Computed values

[RPBE//rev-vdW-DF2] reaction Ru(dmpd)* + O* → Ru* + CH3C(CH2)CHC(CH2)(CH3)O* on Ru(10-15), dmpd: 2,4-dimethylpentadienyl (remark: this method puts whole depositions too far uphill): reaction energy (each species adsorbed separately) = 1.67 eV
[optB88-vdW//rev-vdW-DF2] CH3C(CH)CH(ads) → CH3CCH(ads) + CH(ads) on Mo(321) (remark: not checked against measurements): reaction energy (each species adsorbed separately) = -0.45 eV